DFT results

Mo(110), with half a layer of O in threefold hollows (2×1), surface Mo atom (bonded to O and 10 Mo, and to N of the adsorbate; 0.9 Å below the adsorbate-free surface's top heavy atom; one of 2 alike) beside reacted ZrCp(NMe2)3 (split into C9H17N2Zr (on Mo and O) and C2H6N (on Mo)), coverage 0.89 per nm² by PBEsol ΔSCF on r2SCAN+rVV10 geometries (remark: its lab check passed, but had no case like this; other products may be lower) → E<sub>B</sub>(Mo 3d5/2) (E<sub>F</sub> = 0, calibrated to one experimental line) 228.02 eV, Mo 3d5/2 BE shift from the substrate signal 0.12 eV